With hybrid DFT (HSE06), we obtain for a vacancy of C next to a vacancy of C in 4H-SiC (P63mc) (in its lowest form at each charge) (remark: not checked against measurements) a formation energy relative to the unstrained crystal at -1.5% hydrostatic volume strain, charge +2, Fermi energy at the valence band edge of -56 meV, a formation energy relative to the unstrained crystal at +1.5% hydrostatic volume strain, charge +2, Fermi energy at the valence band edge of 34 meV, a ΔE_form (-2% biaxial strain, (001) plane, q = +2, EF at VBM) of -604 meV, a ΔE_form (+2% biaxial strain, (001) plane, q = +2, EF at VBM) of 625 meV, a change in defect formation energy at -1% strain under uniaxial stress along [100] for charge state +2, most favorable orientation, Fermi level at the VBM of -31 meV and a change in defect formation energy at +1% strain under uniaxial stress along [100] for charge state +2, most favorable orientation, Fermi level at the VBM of 119 meV.